First-principles data

DFT-r2SCAN predicts that CuPtCo2O4 in P2/c (2 + 2 superlattice) has an electronic DOS in a window of about ±0.4 eV centered on the Fermi energy of 0.259 states/eV per atom.
DFT-PBEsol predicts that the magnesium zinc carbide MgZnC in P3m1 (SL with (m, n) = (3, 3)) has an average volume per atom of 12.2 Å3/atom.
rev-vdW-DF2 gives BaSrCd$_2$Bi$_2$H$_2$ in P4mm (SL with (m, n) = (1, 1)) (remark: doubtful: the gap is so narrow that the bands may be crossed or inverted) a calculated E$_g$ of 0.13 eV.
BLYP predicts that the vanadium silicide VSi$_2$ in I4/mmm (remark: doubtful: it includes the strain energy of another functional's geometry) has a formation energy from the elements of -0.01 eV atom⁻¹. When VSi2 (P6222) is measured, the formation enthalpy is -125.52 kJ/mol (298 K).
DFT-HSE06 gives MgCdTeSe in P4mm (SL with (m, n) = (2, 2)) a calculated E$_g$ of 0.00 eV.
DFT-HSE06 predicts that the lanthanum yttrium tantalum oxide LaYTa$_2$O$_8$ in Cm (SL with (m, n) = (1, 1)) has an average distance from La to its 9 nearest neighbors of 2.626 angstrom and an average distance from Y to its 9 nearest neighbors of 2.586 angstrom.
DFT (LDA) gives the lead copper oxide PbCu$_2$O$_3$ in Pmmn an electronic DOS in a window of about ±0.4 eV centered on the Fermi energy of 0.344 states/eV per atom.
DFT-PBEsol gives intermetallic Mg$_4$RhNi$_2$Ag in R-3m an average volume per atom of 14.9 Å3/atom.
PET-OMat-S (machine-learned potential) gives the magnesium yttrium silicide Mg$_2$YSi$_2$ in I4/mmm an average volume per atom of 20.2 Å3/atom.
DFT-PBEsol predicts that the chromium molybdenum phosphide CrMoP$_2$ in P-6m2 (SL with (m, n) = (2, 2)) has an electronic DOS in a window of about ±0.4 eV centered on the Fermi energy of 0.542 states/eV per atom.
DFT-PBEsol gives C54 TiGe2 in Fddd an electronic DOS in a window of about ±0.4 eV centered on the Fermi energy of 0.373 states/eV per atom.
DFT-r2SCAN gives wurtzite-derived Zn2SbN3 in Cmc21 a hole eff. mass (directional harmonic avg.) of 0.364 m_0.
DFT-HSE06 gives HfLi$_2$AgAuHg in Pc (SL with (m, n) = (2, 2)) an average volume per atom of 18.1 Å3/atom.
r2SCAN+SOC predicts that the barium gold phosphide BaAuP in I-4m2 has an electronic DOS in a window of about ±0.4 eV centered on the Fermi energy of 0.221 states/eV per atom.
MACE-MPA-0 (machine-learned potential) gives Y$_3$PTe$_2$ in P-3m1 a stiffness matrix element C44 of 51.16 GPa, an isotropic Poisson ratio (VRH) of 0.263, a polycrystalline P-wave velocity of 4.527 km s⁻¹, an isotropic aggregate V$_S$ of 2.566 km s⁻¹ and a Θ$_D$ (elastic) of 283.4 K.
DFT-r2SCAN predicts that CaPt2Sb2 in P4/nmm has an electronic DOS in a window of about ±0.4 eV centered on the Fermi energy of 0.439 states/eV per atom.